{"formula": "bare β-Si3N4(0001)", "case": "N atom (in C8H21N2Si; bonded to 2 C and Si) of reacted SiH2(NEt2)2 (split into C8H21N2Si (on N and Si) and H (on Si)), coverage 0.67 per nm²", "xc": "r2SCAN+rVV10", "remark": "the surface is metastable, as it has a lower form; other products may be lower", "shortest bond length N-C [Å]": 1.43, "longest bond length N-C [Å]": 1.47, "bond length N-Si [Å]": 1.72, "height above the adsorbate-free surface's top heavy atom [Å]": 2.4}
{"formula": "hydroxylated monoclinic ZrO2(001), with 7.5 bridging OH per nm²", "case": "N atom (in C6H17HfN2O; bonded to 2 C and Hf; one of 2 alike) of the adsorbed product of the step O-Hf(NEtMe)3* + H2O → O-Hf(NEtMe)2(OH)* + HNEtMe (earlier: Hf(NEtMe)4 binds at O-H and loses NEtMe as HNEtMe), coverage 0.93 per nm²", "xc": "r2SCAN+rVV10", "remark": "the product may have lower forms", "shortest bond length N-C [Å]": 1.45, "longest bond length N-C [Å]": 1.46, "bond length N-Hf [Å]": 2.07, "height above the adsorbate-free surface's top heavy atom [Å]": 2.7}
{"formula": "bare Ru(0001) surface", "case": "N atom (bonded to 2 C and Zr) of intact adsorbed ZrCp(NMe2)3, surface coverage 0.99 nm⁻²", "xc": "r2SCAN+rVV10", "remark": "partly dissociated, with a bond stretched by over 18%", "shortest bond length N-C [Å]": 1.44, "longest bond length N-C [Å]": 1.45, "bond length N-Zr [Å]": 2.13, "height above the adsorbate-free surface's top heavy atom [Å]": 4.5}
{"formula": "bare Ta(110) surface", "case": "N atom (bonded to 2 C, and to 2 Ta of the surface) of intact adsorbed pyridine, surface coverage 0.81 nm⁻²", "xc": "r2SCAN+rVV10", "shortest bond length N-C [Å]": 1.40, "longest bond length N-C [Å]": 1.45, "shortest bond length N-Ta (to the surface) [Å]": 2.03, "longest bond length N-Ta (to the surface) [Å]": 2.29, "height above the adsorbate-free surface's top heavy atom [Å]": 1.6}